First-principles data

At the r²SCAN level, rhombohedral lead mercury sulfide (Pb4HgS5) (R-3m, no. 166) shows a unit-cell edge length a of 4.174 angstrom, a c of 50.60 angstrom, a mass density of 7.765 g/cm3 and an average distance from each atom to its closest neighbor of 2.927 angstrom.